{"compound": "Te₄Zr₅", "space_group": "I4/m, #87", "system": "+0.8% isotropic strain within the (001) plane", "method": "vdW-DF-C09", "average DOS within approximately ±0.2 eV of the Fermi level [states/eV per atom]": 0.648}
{"compound": "LaNNi₂Si", "space_group": "Cmcm, #63", "method": "revTPSS", "average DOS within approximately ±0.2 eV of the Fermi level [states/eV per atom]": 0.546}
{"compound": "rock salt gallium(II) telluride", "system": "+1.5% [001] uniaxial strain", "method": "LDA", "average DOS within approximately ±0.2 eV of the Fermi level [states/eV per atom]": 0.387, "average electron speed at the Fermi level [10⁵ m/s]": 11.65, "E(ε) − E(0) [meV per atom]": 1.036, "σ (uniaxial, tension positive) [GPa]": 1.145}
{"compound": "In₂La₂OY₂", "space_group": "I4/mmm, #139", "system": "cell parameters taken from La₂Sc₂In₂O", "method": "HSEsol", "remark": "doubtful: the average over energy may be far from the value at the Fermi level itself, and can even change the other way", "average DOS within approximately ±0.2 eV of the Fermi level [states/eV per atom]": 0.452}